DFT results

Cu4MoW3O14 in P1 by r2SCAN+rVV10 (remark: doubtful: it includes the strain energy of another functional's geometry) → Cu$_2$Mo$_2$O$_7$–Cu$_2$W$_2$O$_7$ mixing energy (P$\bar{1}$ endmembers as reference) -2.826 meV per atom